Calculated properties

r2SCAN+SOC run on Ti3TaIn2C2 in P3m1 finished: density of electronic states g(E) within roughly 0.2 eV on either side of the Fermi level = 0.341 states/eV per atom
LDA run on RbSc5Se6Te2 in Cm (remark: doubtful: it includes the strain energy of another functional's geometry) finished: enthalpy of mixing ΔH_mix from the C2/m end members RbSc5Te8 and RbSc5Se8 = 15.84 meV/atom